Simulation summary

Task: estimate the PBEsol+D3(BJ) result for Al2CuO4 (Fd-3m).
Answer: N(E) within ~0.4 eV of EF 0.481 states/eV per atom, DOS spin polarization near EF -71.47 % and largest local magnetic moment (spin contribution) 0.624 μ_B

Q: What does HSE06 give for Cu4ScYZr6 (I4mm)?
A: The N(E) within ~0.4 eV of EF is 0.720 states/eV per atom.

Task: estimate the HLE17 result for Nb2Se5 (Pmma).
Answer: N(E) within ~0.4 eV of EF 0.786 states/eV per atom

Task: estimate the PBEsol result for Au4Ba3CdMg3 (Cm).
Answer: N(E) within ~0.4 eV of EF 0.543 states/eV per atom

Task: estimate the SOGGA result for Co2GaMn (P4/mmm) (P4/mmm order with 33% unlike pairs) (remark: doubtful: the result may owe much to the strain of another method's geometry).
Answer: N(E) within ~0.4 eV of EF 0.826 states/eV per atom

Q: What does HSE06+D3(BJ) give for TaW3S4Se4 (Imm2)?
A: The N(E) within ~0.4 eV of EF is 0.200 states/eV per atom.

Task: estimate the r2SCAN result for CoNiSi (Pnma) (at 10 GPa).
Answer: N(E) within ~0.4 eV of EF 0.732 states/eV per atom

Task: estimate the HSE06 result for Cu3S5SeZn3 (P1).
Answer: N(E) within ~0.4 eV of EF 0.413 states/eV per atom

Task: estimate the r2SCAN result for Cu5S7Sn2 (C2).
Answer: N(E) within ~0.4 eV of EF 0.375 states/eV per atom

Q: What does PBEsol give for Cu5Ni7 (P3m1)?
A: The N(E) within ~0.4 eV of EF is 1.133 states/eV per atom, the DOS spin polarization near EF is -42.46 % and the largest local magnetic moment (spin contribution) is 0.648 μ_B.

Task: estimate the revTPSS result for CoHfSi (Pnma) (+2.4% biaxial strain in the (001) plane).
Answer: N(E) within ~0.4 eV of EF 0.685 states/eV per atom

Q: What does r2SCAN give for InGa2Sb3As6 (P3m1) (on the lattice of InGa2Al3As6)?
A: The N(E) within ~0.4 eV of EF is 0.387 states/eV per atom.

Q: What does LDA give for Al12Mn (Im-3) (-1.5% biaxial strain in the (001) plane)?
A: The N(E) within ~0.4 eV of EF is 0.292 states/eV per atom.

Task: estimate the r2SCAN result for Co5Ga6Mn (Cmmm).
Answer: N(E) within ~0.4 eV of EF 0.453 states/eV per atom, DOS spin polarization near EF 3.44 % and largest local magnetic moment (spin contribution) 3.412 μ_B

Task: estimate the AM05 result for SnPt2SeS2 (C2/m).
Answer: N(E) within ~0.4 eV of EF 0.240 states/eV per atom

Task: estimate the r2SCAN result for NbMo3SSe7 (P3m1).
Answer: N(E) within ~0.4 eV of EF 0.217 states/eV per atom

Q: What does optPBE-vdW give for BaBi4Cd4S2Sr3 (Amm2) (at 6 GPa) (remark: doubtful)?
A: The N(E) within ~0.4 eV of EF is 0.310 states/eV per atom.

Task: estimate the HSE06 result for Se5TaTe3W3 (P3m1).
Answer: N(E) within ~0.4 eV of EF 0.395 states/eV per atom

Task: estimate the PBEsol result for AsIn2P (P-3m1) (P-3m1 order with 25% unlike pairs).
Answer: N(E) within ~0.4 eV of EF 0.396 states/eV per atom and energy difference ΔE with respect to the P-3m1 arrangement having 12% dissimilar-atom pairs -1.033 meV atom⁻¹

Task: estimate the r2SCAN+D3(BJ) result for S7SeSn2Ta2 (P3m1) (at 0.5 GPa).
Answer: N(E) within ~0.4 eV of EF 0.300 states/eV per atom

Q: What does r2SCAN give for Co5CuTi6 (Cmmm) (-1% biaxial strain in the (100) plane)?
A: The N(E) within ~0.4 eV of EF is 0.694 states/eV per atom, the DOS spin polarization near EF is 44.90 % and the largest local magnetic moment (spin contribution) is 1.411 μ_B.

Q: What does r2SCAN+rVV10 give for CuO4Sn3 (P4mm)?
A: The N(E) within ~0.4 eV of EF is 0.180 states/eV per atom.

Task: estimate the LDA result for CrZn3 (I4/mmm) (spins ferromagnetic).
Answer: N(E) within ~0.4 eV of EF 0.601 states/eV per atom, DOS spin polarization near EF -0.06 % and largest local magnetic moment (spin contribution) 2.322 μ_B

Q: What does r2SCAN-L give for Al13P2 (R-3m)?
A: The N(E) within ~0.4 eV of EF is 0.358 states/eV per atom.

Task: estimate the PBEsol result for Al6LaMn (P4/mmm) (spins ferromagnetic).
Answer: N(E) within ~0.4 eV of EF 0.533 states/eV per atom, DOS spin polarization near EF -38.76 % and largest local magnetic moment (spin contribution) 2.320 μ_B

Task: estimate the LDA result for MgVN2 (R-3m) (no spin).
Answer: N(E) within ~0.4 eV of EF 0.491 states/eV per atom

Q: What does PBEsol give for Mo5Ge3 (I4/mcm) (-1.5% uniaxial strain along [110])?
A: The N(E) within ~0.4 eV of EF is 0.678 states/eV per atom, the strain energy is 3.458 meV atom⁻¹ and the uniaxial stress (+ tensile, − compressive) is -5.004 GPa.

Task: estimate the LDA result for Pt4S3Se7Ti (P3m1).
Answer: N(E) within ~0.4 eV of EF 0.256 states/eV per atom

Q: What does r2SCAN give for NiPd3Sb6Sn2 (R-3) (+1% biaxial strain in the (10-10) plane)?
A: The N(E) within ~0.4 eV of EF is 0.404 states/eV per atom, the strain energy is 1.388 meV atom⁻¹ and the mean in-plane normal stress in the tension-positive convention is 0.981 GPa.

Task: estimate the r2SCAN-L result for Hf3Ir2Ru4Zr3 (P4/mmm).
Answer: N(E) within ~0.4 eV of EF 0.578 states/eV per atom

Q: What does PBEsol give for Cu3GeMn2 (P63/mmc) (remark: not the ground state)?
A: The N(E) within ~0.4 eV of EF is 0.720 states/eV per atom, the DOS spin polarization near EF is -51.30 % and the largest local magnetic moment (spin contribution) is 3.528 μ_B.

Task: estimate the HSE12 result for Al4CdMgY6 (P4/mmm).
Answer: N(E) within ~0.4 eV of EF 0.363 states/eV per atom